revPBE gives PdNiAl3 in P3m1 a DOS within ~0.2 eV of EF of 0.245 states/eV per atom. rev-vdW-DF2 gives 1T-TaS2 in P-3m1 a DOS within ~0.2 eV of EF of 0.490 states/eV per atom and a mean carrier speed at the Fermi energy of 5.367 10⁵ m/s. PBE predicts that a tetragonal Sr₂CuO₂Br₂(100) slab in I4/mmm (4.0 Å thick layer) has a DOS within ~0.2 eV of EF of 0.240 states/eV per atom. PBE gives the (11-20) surface of Ti2CN in R-3m (4.5 Å film) a DOS within ~0.2 eV of EF of 0.414 states/eV per atom. PBEsol predicts that the (11-20) surface of YSc in P-6m2 (13.8 Å film) has a DOS within ~0.2 eV of EF of 1.952 states/eV per atom. r2SCAN predicts that a trigonal CoCuSn₂(112̄0) slab in P3̄m1 (4.0 Å thick layer) (remark: doubtful) has a DOS within ~0.2 eV of EF of 0.892 states/eV per atom. PBEsol predicts that Ga2Te3 in R-3m has a DOS within ~0.2 eV of EF of 0.343 states/eV per atom. PBEsol gives an orthorhombic ZrNiGe₂(100) slab in Pmn2₁ (5.9 Å thick layer) a DOS within ~0.2 eV of EF of 0.585 states/eV per atom. r2SCAN+rVV10 gives a rhombohedral Ti₄CrFe₂Ni(112̄0) slab in R3m (4.2 Å thick layer) (remark: doubtful) a DOS within ~0.2 eV of EF of 1.288 states/eV per atom. PBEsol gives an orthorhombic Si₃C(110) slab in Imm2 (16.1 Å thick layer) a DOS within ~0.2 eV of EF of 0.165 states/eV per atom. PBE predicts that a rhombohedral Al₂CS(112̄0) slab in R3m (3.4 Å thick layer) has a DOS within ~0.2 eV of EF of 0.505 states/eV per atom. PBE gives the (010) surface of TaVH in Cm (6.4 Å film) a DOS within ~0.2 eV of EF of 0.951 states/eV per atom. LDA predicts that an alpha-TiO(010) slab in C2/m (6.1 Å thick layer) has a DOS within ~0.2 eV of EF of 0.416 states/eV per atom. optB88-vdW gives a sheet of WMoReS6 in Cm (1 layer) a DOS within ~0.2 eV of EF of 0.477 states/eV per atom. PBE predicts that a trigonal Fe₂Ni(0001) slab in P3̄m1 (7.4 Å thick layer) has a DOS within ~0.2 eV of EF of 1.252 states/eV per atom, a spin polarization around the Fermi energy of -76.79 % and a maximum local spin moment of 2.973 μ_B. PBEsol gives a 2D sheet of monoclinic HfTiSe₄ in C2/m (1 layer thick) (remark: doubtful) a DOS within ~0.2 eV of EF of 0.176 states/eV per atom.